Computed values

Crystal  Case  Method  Remark  Result
amorphous In-Ga-Zn oxide (In:Ga:Zn = 4:2:3)  In atom (bonded to 5 O; 2.68 Å from the defect) at an O vacancy holding two H (charge +2; as one H on metal and a hydroxyl; the missing O was bonded to 4 In; nearest metals In at 2.1 Å, In at 2.3 Å, In at 2.6 Å, In at 2.6 Å and In at 3.3 Å)  HSE06 on r2SCAN geometries  such values missed their lab check, which had only other elements; a learned potential made the glass; the sign means little, as η is near 1  C_Q(¹¹⁵In) -338 MHz
amorphous InGaZnO_x (In/Ga/Zn molar ratio 10/1/1)  In atom (bonded to 4 O at 1.98 to 2.09 Å), defect-free, quenched sample 3  r2SCAN meta-GGA  such values missed their lab check, which had only other elements; a learned potential made the glass  C_Q(¹¹⁵In) -276 MHz; EFG tensor asymmetry 0.67
amorphous In-Ga-Zn oxide (In:Ga:Zn = 1:3:6)  In atom (with a share of the trapped electrons; neighbours O at 2.11, 2.24, 2.30 and 2.32 Å; nearest metal Zn at 2.89 Å; 1.76 Å from the defect) at an O vacancy (charge 0; the missing O was bonded to 1 In, 1 Ga and 1 Zn; nearest metals Ga at 1.7 Å, In at 1.8 Å, Zn at 2.5 Å, Zn at 3.3 Å and Zn at 3.5 Å)  HSE06 on r2SCAN geometries  such values missed their lab check, which had only other elements; a learned potential made the glass  C_Q(¹¹⁵In) -250 MHz; EFG tensor asymmetry 0.23
amorphous InGaZnO_x (In/Ga/Zn molar ratio 3/1/2)  In atom (bonded to 6 O at 2.14 to 2.45 Å), defect-free, quenched sample 2  r2SCAN meta-GGA  such values missed their lab check, which had only other elements; a learned potential made the glass  C_Q(¹¹⁵In) 221 MHz; EFG tensor asymmetry 0.62
amorphous InGaZnO_x (In/Ga/Zn molar ratio 4/1/1)  In atom (neighbours O at 2.11, 2.11, 2.20, 2.21, 2.27 and 2.38 Å; nearest metal In at 3.30 Å; 2.59 Å from the defect) at interstitial H (charge +1; as a hydroxyl; nearest metals In at 2.3 Å, In at 2.6 Å, Zn at 2.6 Å, In at 2.6 Å and In at 2.8 Å)  HSE06 on r2SCAN geometries  such values missed their lab check, which had only other elements; a learned potential made the glass  C_Q(¹¹⁵In) 118 MHz; EFG tensor asymmetry 0.53
low-density a-InGaZnO4 model with ρ = 5.24 g·cm⁻³  In atom (with a share of the trapped electrons; neighbours O at 2.08, 2.30, 2.40 and 2.42 Å; nearest metal Zn at 2.78 Å; 4.0 Å from the defect) at interstitial H (charge -1; as a hydroxyl; nearest metals Ga at 2.4 Å, Zn at 2.5 Å, Ga at 2.6 Å, Zn at 2.6 Å and Zn at 3.0 Å)  r2SCAN meta-GGA  such values missed their lab check, which had only other elements; a learned potential made the glass; metals trap two of the electrons, and in HSE06 such forms are almost never as stable as charge +1; includes a lasting rearrangement of the glass  C_Q(¹¹⁵In) -456 MHz; EFG tensor asymmetry 0.49
a-In-Zn-O (cation ratio In:Zn = 5:1)  In atom (bonded to 5 O at 2.08 to 2.26 Å), defect-free, quenched sample 1  LAK on r2SCAN geometries  such values missed their lab check, which had only other elements; a learned potential made the glass  C_Q(¹¹⁵In) 292 MHz
a-In-Zn-O (cation ratio In:Zn = 1:3)  In atom (bonded to 5 O at 2.09 to 2.23 Å), defect-free, quenched sample 2  HSE06 on r2SCAN geometries  such values missed their lab check, which had only other elements; a learned potential made the glass  C_Q(¹¹⁵In) 276 MHz